First-principles data

[r2SCAN] diamond-cubic Ge (Fd-3m, No. 227), F_i, at the measured lattice, charge -1, atom: Ge with 4 Ge at 2.45 to 2.47 Å, 4.8 Å from the defect: ground-state Bader charge of Ge = -0.04 e, change in Ge Bader charge relative to the perfect crystal = -0.04 e